Computed values

[rev-vdW-DF2//r²SCAN+rVV10] SnF4(001), reaction Sn(OCH3)3* + F* + CH3OH(g) → Sn(OCH3)4* + HF(g) at a top Sn atom (originally bonded to 6 F), cell area 1.65 nm² (remark: not checked against measurements; a state may be metastable): ΔE of ligand uptake = 0.48 eV
[r²SCAN+rVV10] clean Ir(111), band of the umbrella of CH3 bonded to Si (3 modes per cell) at the reacting site before the step Cl* + SiMe3* → SiMe3Cl (earlier: SiMe3Cl dissociates at its bond to Cl), simulation cell of 1.0 nm² (remark: such values missed their lab check in r2SCAN+rVV10): intensity-weighted harmonic frequency ΣI_iω_i/ΣI_i = 1255 cm⁻¹, harmonic freq. (deuterated, H → D) = 981 cm⁻¹